DFT results

crystal	space group	case	theory	remark	result
KWSbO6	Ima2	-	r²SCAN+rVV10	-	volume 15.1 Å³/atom
AgZn3InS5	C2221	-	r²SCAN+rVV10	-	G-modulus 24 GPa; Young's modulus E 65 GPa
ordered In0.75Al0.25As	P-43m	-	DFT-HSE06	-	calculated direct gap E_g^dir 1.04 eV; bandgap calculated with spin–orbit coupling (SOC) 0.92 eV
Mg2ZnSe2S	Cmc2_1	(110) surface plane	DFT-r2SCAN	-	surface formation energy 0.48 J m-2
ErNi2Al3	P6/mmm	-	BEEF-vdW	4f levels left out	calculated electronic band gap 0.00 eV
Ni2RhS4	Imma	-	DFT-r2SCAN	-	volumetric mass density 5.32 g/cc; energy above the convex hull of competing phases -2 meV atom⁻¹; energy of cohesion 4.33 eV/atom; Fermi-level density of states 0.51 per eV per atom
ordered Ba0.5Sr0.5O	R-3m	(10-14) surface plane	G₀W₀@r²SCAN, with the vacuum from r²SCAN	-	electron affinity χ of the lowest-energy surface from G_0W_0 0.19 eV; G0W0 ionization potential of the most stable surface 4.79 eV
MgZn2Te3	Imm2	-	DFT-HSE06	-	calculated electronic band gap 2.50 eV
BaCuSn2	Cmcm	-	DFT-r2SCAN	-	calculated electronic band gap 0.00 eV
BiCu4Al3(SO4)8	C2/m	-	r²SCANh	-	total magnetic moment per atom 0.00 μ_B/atom
LaPt2B	P6_222	(0001) surface plane	DFT-r2SCAN	-	surface formation energy 1.33 J m-2
Pd15InBi4	P4/mmm	interstitial N	DFT-r2SCAN	-	N–host binding energy for a single guest atom -2.24 eV; effective volume of one added nitrogen atom 10.4 Å^3; N-induced change in net cell magnetic moment (one atom added) 0.00 Bohr magnetons
SrTi2Bi2O	P4/mmm	-	DFT-r2SCAN	-	bulk elastic modulus 69 GPa
ordered Ba0.5Ca0.5Ga2O4	Imm2	-	DFT-r2SCAN	-	formation energy -2.45 eV/atom
Hf3Te2	I4/mmm	(001) surface plane	r²SCAN+D4	-	WF 4.04 eV
InGeTe3	P-31m	-	r²SCAN+rVV10	-	E_b (hydrogenic donor) 18.9 meV; hydrogenic donor radius 22.2 Å; static relative permittivity ε_r screening a point charge 17.2